We ran PBEsol on Ga₅CoZr [P4/mmm] and found that its modulus of rigidity (G) is 63 GPa and its elastic modulus is 162 GPa.